Simulation summary

Task: estimate the r²SCAN result for monoclinic iodine monofluoride (space group C2/c).
Answer: magnetization M 0.00 μB per atom

Q: What does r²SCAN give for CsK2As7 (space group Cc)?
A: The magnetization M is 0.00 μB per atom.

Task: estimate the r2SCAN+U result for orthorhombic KNiMnF<sub>6</sub> (space group Imma).
Answer: magnetization M 0.00 μB per atom

Task: estimate the r²SCAN result for Ba3Ge15Si8 (space group P42/mmc).
Answer: magnetization M 0.00 μB per atom

Q: What does r²SCAN give for hexagonal SrRh<sub>3</sub>Pb<sub>2</sub> (space group P6/mmm)?
A: The magnetization M is 0.00 μB per atom.

Task: estimate the r²SCAN result for monoclinic CsIn<sub>5</sub>S<sub>8</sub> (space group C2/m).
Answer: magnetization M 0.00 μB per atom

Q: What does r2SCAN+U give for tetragonal BeMnF<sub>4</sub> (space group I-42m)?
A: The magnetization M is 0.00 μB per atom.

Task: estimate the r²SCAN result for tetragonal KEuGe<sub>2</sub>O<sub>6</sub> (space group P4/mmm) (remark: the magnetic order is undecided).
Answer: magnetization M 0.60 μB per atom

Task: estimate the r²SCAN result for TiAs2O7 (space group C2/c).
Answer: magnetization M 0.00 μB per atom

Task: estimate the r²SCAN result for orthorhombic KSiBS<sub>4</sub> (space group I222).
Answer: magnetization M 0.00 μB per atom

Task: estimate the PBE result for tetragonal NdTl (space group P4/mmm) (remark: 4f moments left out).
Answer: magnetization M 0.00 μB per atom

Task: estimate the PBE result for trigonal YHfNbO<sub>6</sub> (space group P312).
Answer: magnetization M 0.00 μB per atom